Compound	Space group	Method	Shear modulus [GPa]	Young's modulus E [GPa]	lab value
Ti₅Cu₂O₁₂	P2₁/c	r2SCAN+U+rVV10	93	243	-
V₁₂Ag₁₁O₃₆	C2	r2SCAN+U	9	26	-
Ga₅IrHf	P4/mmm	r2SCAN meta-GGA	46	123	-
Ti8C7N	P4332	r2SCAN meta-GGA	207	494	-
InSc₈Se₆S₆	C2/m	r2SCAN meta-GGA	26	60	-
YCo	P63/mmc	r2SCAN meta-GGA	26	68	-
WTiSiO₇	P2₁	r2SCAN meta-GGA	28	72	-
Al₂SiO₅	C2/m	r2SCAN meta-GGA	121	297	Al2SiO5 (sillimanite, Pnma): shear modulus 91.5 GPa (single crystal, 298 K, isotropic aggregate value), Young's modulus 235.9 GPa
WTi₂B₅	Cmcm	r2SCAN meta-GGA	254	590	-
W8Al	I4/mmm	r2SCAN meta-GGA	133	346	-
Ni₆WSb	P2₁/m	r2SCAN meta-GGA	76	204	-
SnInAgSe₂S₂	Imma	r2SCAN+rVV10	21	58	-